DFT results

crystal  system  functional  remark  result
β-Si$_{3}$N$_{4}$  complex formed by a nitrogen-site vacancy and an aluminum atom occupying a silicon lattice site, defect charge +2, at the N position coordinated by 3 silicon atoms at 1.73 Å  r2SCAN  -  N Bader charge (one atom, 3.7 Å from the defect center) -2.32 e; q$_{Bader}$(N) averaged over 2 atoms 3.8 Å from the defect center -2.30 e; N Bader charge (one atom, 4.0 Å from the defect center) -2.29 e
amorphous SiO2 with 4.1 OH per nm²  N atom (in C9H24HfN3; bonded to 2 C and Hf; one of 2 alike) of the adsorbed product of the step O-H* + Hf(NEtMe)4 → O-Hf(NEtMe)3* + HNEtMe, coverage 0.69 per nm²  r2SCAN on r2SCAN+rVV10 geometries  one small patch, and a learned potential made the glass; the surface is metastable, as it has a lower form; the product may have lower forms  ground-state Bader charge of N -1.30 e; q$_{Bader}$(N) with the core hole (hole charge included) -1.19 e; Bader electron gain ΔN of the adsorbate in response to core ionization (overestimates the transferred charge) 0.10